[r2SCAN ΔSCF on r2SCAN+rVV10 geometries] adsorbate-free Ru(0001), C atom (bonded to H, 2 C and Zr, and to Ru of the surface) of intact adsorbed ZrCp(NMe2)3, coverage 0.99 per nm² (remark: its lab check passed, but had no case like this; partly dissociated, with a bond stretched by over 18%): C 1s binding energy (referenced to the Fermi level, calibrated to one measured line) = 284.45 eV
[r2SCAN ΔSCF on r2SCAN+rVV10 geometries] dried a-SiO2 slab with a free OH coverage of 1.4 nm⁻² and strained Si exposed at the surface, C atom (in C2H8NSi; bonded to 3 H and N; one of 2 alike) of reacted SiH3(NMe2) (split into C2H8NSi (on O) and H (on Si)), coverage 0.69 per nm² (remark: its lab check passed, but had no case like this; one small patch, and a learned potential made the glass; the surface is metastable, as it has a lower form; other products may be lower): BE(C 1s) relative to E_vac of the surface prior to adsorption (single-line experimental calibration) = 291.35 eV
[PBEsol ΔSCF on r2SCAN+rVV10 geometries] monoclinic HfO2(001) hydroxylated to 7.6 bridged OH groups/nm², C atom (in C9H17N2Zr; bonded to 3 H and N; one of 3 alike) of the adsorbed product of the step O-H* + ZrCp(NMe2)3 → O-Zr(C5H5)(NMe2)2* + HNMe2, coverage 0.95 per nm² (remark: its lab check passed, but had no case like this; the product may have lower forms): BE(C 1s) relative to E_vac of the surface prior to adsorption (single-line experimental calibration) = 290.15 eV
[PBEsol ΔSCF on r2SCAN+rVV10 geometries] adsorbate-free Cu(100), C atom (bonded to 2 H, C and S) of intact adsorbed EtSH, coverage 0.99 per nm² (remark: its lab check passed, but had no case like this): C 1s binding energy (referenced to the Fermi level, calibrated to one measured line) = 285.47 eV
[r2SCAN ΔSCF on r2SCAN+rVV10 geometries] monoclinic ZrO2(-111) hydroxylated to 4.5 bridged OH groups/nm², C atom (bonded to 4 C) of intact adsorbed dicobalt hexacarbonyl tert-butylacetylene, coverage 0.75 per nm² (remark: its lab check passed, but had no case like this; at best metastable, as a reacted form is lower; less sure, as electrons probably drifted into a level that the hole pulls down): BE(C 1s) relative to E_vac of the surface prior to adsorption (single-line experimental calibration) = 290.55 eV
[PBEsol ΔSCF on r2SCAN+rVV10 geometries] bare (0001)-oriented β-Si3N4 surface, C atom (bonded to 3 C) of intact adsorbed Ru(EtCp)2, coverage 0.67 per nm² (remark: its lab check passed, but had no case like this; the surface is metastable, as it has a lower form; partly dissociated, with a bond stretched by over 18%; less sure, as electrons probably drifted into a level that the hole pulls down): BE(C 1s) relative to E_vac of the surface prior to adsorption (single-line experimental calibration) = 290.24 eV
[PBEsol ΔSCF on r2SCAN+rVV10 geometries] bare rutile TiO2(110), C atom (in C2H6N; bonded to 3 H and N; one of 2 alike) of reacted Hf(NMe2)4 (split into C6H18HfN3 (on O and Ti) and C2H6N (on Ti)), coverage 0.87 per nm² (remark: its lab check passed, but had no case like this; other products may be lower): BE(C 1s) relative to E_vac of the surface prior to adsorption (single-line experimental calibration) = 291.12 eV
[PBEsol ΔSCF on r2SCAN+rVV10 geometries] (000-1) face of SiC (4H polytype) in which every outermost carbon atom carries one hydrogen atom, surface C atom (bonded to H and 2 Si, and to O of the adsorbate; 0.3 Å above the adsorbate-free surface's top heavy atom) beside adsorbed atomic O, coverage 1.02 per nm² (remark: at best metastable, as a reacted form is lower; a bond of the surface opens): BE(C 1s) relative to E_vac of the surface prior to adsorption (single-line experimental calibration) = 288.04 eV, C 1s binding energy shift relative to the substrate peak = 1.89 eV